First-principles data

Q: What does DFT-PBEsol give for N2 Sr1 Ta1 (space group R-3m, No. 166)?
A: The DOS near EF (about ±0.2 eV) is 0.336 states/eV per atom and the ⟨vF⟩ is 5.874 10⁵ m/s.

Task: estimate the DFT (r2SCAN) result for Sn3 Te1 (space group P4/mmm, No. 123) (remark: doubtful).
Answer: DOS near EF (about ±0.2 eV) 0.446 states/eV per atom and ⟨vF⟩ 8.206 10⁵ m/s

Task: estimate the DFT (LDA) result for Al2 Cu1 Ni1 Pt2 Ti2 (space group P-4m2, No. 115).
Answer: DOS near EF (about ±0.2 eV) 0.646 states/eV per atom

Task: estimate the DFT-PBEsol result for LuNi (space group Pm-3m).
Answer: DOS near EF (about ±0.2 eV) 0.615 states/eV per atom, ⟨vF⟩ 6.696 10⁵ m/s, free-carrier plasma energy averaged over all directions 6.502 eV and orientationally averaged ρλ figure of merit 7.719 10⁻¹⁶ Ω m²

Q: What does DFT-PBEsol give for Hf3WCN3 (space group Amm2)?
A: The DOS near EF (about ±0.2 eV) is 0.324 states/eV per atom.

Q: What does DFT-PBEsol give for Li3 Ni1 (space group P4/mmm, No. 123) (cell parameters taken from NiAu3)?
A: The DOS near EF (about ±0.2 eV) is 0.498 states/eV per atom, the ⟨vF⟩ is 5.184 10⁵ m/s, the free-carrier plasma energy averaged over all directions is 5.319 eV, the in-plane Drude plasma frequency is 5.535 eV, the Drude ħω_p (c-axis component) is 4.860 eV and the orientationally averaged ρλ figure of merit is 10.75 10⁻¹⁶ Ω m².

Task: estimate the AM05 result for Mn2 Sc3 Zn1 (space group P4/mmm, No. 123).
Answer: DOS near EF (about ±0.2 eV) 1.234 states/eV per atom, spin polarisation in the vicinity of the Fermi level -65.19 % and largest on-site spin moment 2.026 μ_B

Q: What does DFT-PBEsol give for Al1 N1 Y3 (space group Pm-3m, No. 221) (ε_biax = +1.6% in the (111) plane, all other strains zero)?
A: The DOS near EF (about ±0.2 eV) is 0.399 states/eV per atom, the free-carrier plasma energy averaged over all directions is 3.127 eV, the in-plane Drude plasma frequency is 3.128 eV, the Drude ħω_p (c-axis component) is 3.127 eV, the orientationally averaged ρλ figure of merit is 22.82 10⁻¹⁶ Ω m² and the bulk resistivity × MFP, basal plane is 22.74 10⁻¹⁶ Ω m².

Task: estimate the r²SCAN+D3(BJ) result for C2 Ge7 Sn1 (space group I-4m2, No. 119).
Answer: DOS near EF (about ±0.2 eV) 0.165 states/eV per atom

Task: estimate the BEEF-vdW result for S1 Se1 Te2 Zr2 (space group Pm, No. 6).
Answer: DOS near EF (about ±0.2 eV) 0.201 states/eV per atom

Task: estimate the AM05 result for C1 Ga1 W2 (space group P6_3/mmc, No. 194) (at 6 gigapascals).
Answer: DOS near EF (about ±0.2 eV) 0.513 states/eV per atom

Q: What does DFT (r2SCAN) give for Ir1 Pt1 Si2 (space group Pmn2_1, No. 31)?
A: The DOS near EF (about ±0.2 eV) is 0.122 states/eV per atom.

Task: estimate the DFT (r2SCAN) result for Ge2 Ni1 Sr1 (space group R-3m, No. 166).
Answer: DOS near EF (about ±0.2 eV) 0.310 states/eV per atom, ⟨vF⟩ 6.946 10⁵ m/s, free-carrier plasma energy averaged over all directions 4.551 eV, in-plane Drude plasma frequency 5.059 eV, Drude ħω_p (c-axis component) 3.309 eV and orientationally averaged ρλ figure of merit 17.44 10⁻¹⁶ Ω m²

Q: What does HSE12s give for Cr6 N2 Pd1 Pt1 (space group Fm-3m, No. 225)?
A: The DOS near EF (about ±0.2 eV) is 0.316 states/eV per atom.

Q: What does rMS-RPBEl give for PdPt5Ag2 (space group Immm) (+1.6% uniaxial strain along [001])?
A: The DOS near EF (about ±0.2 eV) is 0.929 states/eV per atom, the strain-induced change in total energy is 1.860 meV per atom and the uniaxial stress σ (positive in tension) is 2.518 GPa.

Task: estimate the hybrid DFT (HSE06) result for As1 Li1 Mg1 Pt1 (space group F-43m, No. 216).
Answer: DOS near EF (about ±0.2 eV) 0.101 states/eV per atom, Hill shear modulus 26.84 GPa, Hill-averaged Young's modulus 73.95 GPa, elastic modulus C11 111.7 GPa, elastic modulus C12 95.10 GPa and elastic modulus C44 55.71 GPa

Task: estimate the DFT-PBEsol result for B1 Ir1 (space group I4_1md, No. 109).
Answer: DOS near EF (about ±0.2 eV) 0.381 states/eV per atom, ⟨vF⟩ 3.439 10⁵ m/s, free-carrier plasma energy averaged over all directions 3.773 eV, Drude ħω_p (c-axis component) 4.656 eV, orientationally averaged ρλ figure of merit 16.27 10⁻¹⁶ Ω m² and bulk resistivity × MFP, basal plane 19.25 10⁻¹⁶ Ω m²

Task: estimate the HISS result for Al1 Mg3 Y4 (space group P4/mmm, No. 123).
Answer: DOS near EF (about ±0.2 eV) 0.581 states/eV per atom

Task: estimate the SCAN+rVV10 result for Al1 Cr2 Fe1 (space group Pmmm, No. 47) (remark: doubtful).
Answer: DOS near EF (about ±0.2 eV) 0.400 states/eV per atom, ⟨vF⟩ 3.104 10⁵ m/s, spin polarisation in the vicinity of the Fermi level -34.42 % and largest on-site spin moment 2.766 μ_B

Task: estimate the DFT (LDA) result for TaZr2S5Se (space group P3m1) (on the lattice of TaMo2S5Se).
Answer: DOS near EF (about ±0.2 eV) 0.621 states/eV per atom

Task: estimate the optB88-vdW result for Al1 Co1 Ru1 (space group Cmcm, No. 63) (ε_biax = +1.6% in the (001) plane, all other strains zero).
Answer: DOS near EF (about ±0.2 eV) 1.077 states/eV per atom, spin polarisation in the vicinity of the Fermi level -38.11 % and largest on-site spin moment 1.624 μ_B

Task: estimate the r²SCAN+SOC result for Cu1 In2 Zn1 (space group P6_3/mmc, No. 194).
Answer: DOS near EF (about ±0.2 eV) 0.336 states/eV per atom

Task: estimate the DFT-PBEsol result for Mo2Ru (space group P4/mmm).
Answer: DOS near EF (about ±0.2 eV) 1.280 states/eV per atom, free-carrier plasma energy averaged over all directions 5.576 eV, in-plane Drude plasma frequency 5.461 eV, Drude ħω_p (c-axis component) 5.800 eV, orientationally averaged ρλ figure of merit 6.693 10⁻¹⁶ Ω m² and bulk resistivity × MFP, basal plane 6.803 10⁻¹⁶ Ω m²

Q: What does SCAN+rVV10 give for Hf1 Se1 Te1 (space group P3m1, No. 156)?
A: The DOS near EF (about ±0.2 eV) is 0.132 states/eV per atom.

Q: What does hybrid DFT (HSE06) give for GaIn3As4 (space group P-3m1) (+1.5% shear strain between [1-100] and [0001]) (remark: doubtful)?
A: The DOS near EF (about ±0.2 eV) is 0.307 states/eV per atom.

Q: What does DFT (LDA) give for Ge2 Si1 Sn2 (space group R3m, No. 160) (at 6 gigapascals)?
A: The DOS near EF (about ±0.2 eV) is 0.116 states/eV per atom.

Q: What does DFT-PBEsol give for Nb1 Ni2 Si2 (space group I4/mmm, No. 139)?
A: The DOS near EF (about ±0.2 eV) is 0.600 states/eV per atom, the Hill shear modulus is 87.20 GPa, the Hill-averaged Young's modulus is 229.7 GPa, the elastic modulus C11 is 284.4 GPa, the elastic modulus C12 is 165.2 GPa and the elastic modulus C13 is 163.8 GPa.

Q: What does DFT-PBEsol give for In2 P1 Sb1 (space group R3m, No. 160) (at 6 gigapascals)?
A: The DOS near EF (about ±0.2 eV) is 0.038 states/eV per atom.

Q: What does WC give for Hf2 Mg1 Pt2 (space group Immm, No. 71)?
A: The DOS near EF (about ±0.2 eV) is 0.748 states/eV per atom.

Task: estimate the DFT (LDA) result for N3 Nb1 Ta1 V1 (space group Amm2, No. 38).
Answer: DOS near EF (about ±0.2 eV) 0.152 states/eV per atom

Q: What does hybrid DFT (HSE06) give for Au1 Sr2 (space group Fm-3m, No. 225)?
A: The DOS near EF (about ±0.2 eV) is 0.789 states/eV per atom and the ⟨vF⟩ is 5.038 10⁵ m/s.

Task: estimate the MS2 result for Mg1 Pt7 (space group Fm-3m, No. 225) (remark: doubtful).
Answer: DOS near EF (about ±0.2 eV) 1.014 states/eV per atom